First-principles data

compound & system & functional & remark & mean effective coordination number of In & mean bond length of In [Å] & mean Bader charge of In [e] & shortest distance from In to In [Å] & shortest distance from In to O vacancy [Å] & mean change in the bond vectors far from the dopants [Å] \\
\hline
free-standing HfO$_{2}$ slab (parent phase: tetragonal P42/nmc, orientation: (101), cation layers: 6) & indexed on a 3.6 × 3.6 × 5.2 Å cell, bare, doped with 2 In for Hf and 1 O vacancy per 45 Å² cell, dopants in the second cation layer & r²SCAN+rVV10 & not checked against measurements; the doped film is only metastable & 6.45 & 2.226 & 2.01 & 3.51 & 4.06 & 0.02 \\